The Cl<sub>O</sub>–F<sub>i</sub> complex in monoclinic zirconium(IV) oxide (P2<sub>1</sub>/c) (charge +1, spin 1/2, on the O site with 3 Zr at a mean 2.09 Å, about C1 symmetry, nucleus: Cl with 1 O at 2.21 Å, 4 Zr at 2.47 to 2.92 Å and 1 F at 2.49 Å, part of the defect, 2.21 Å from the atom with the most spin) was studied in HSE06 (remark: this charge is never the stable one), where its ³⁵Cl quadrupole coupling constant equals -26.9 MHz, its quadrupole asymmetry parameter equals 0.53, its spin density integrated over the atom's Voronoi cell equals 0.242 electrons, its site-projected net spin of s character (PAW sphere) equals 0.013 electrons, its p contribution to the site's PAW-sphere spin magnetisation equals 0.197 electrons and its atomic d spin population ρ<sub>d</sub> (PAW sphere) equals 0.005 electrons.